DFT results

bulk solid phase of AgCl (space group Fm-3m), etch reaction AgCl(s) + HI(g) → AgI(g) + HCl(g) | r²SCAN+rVV10 | ΔE_rxn per atom removed (overall reaction) 1.89 eV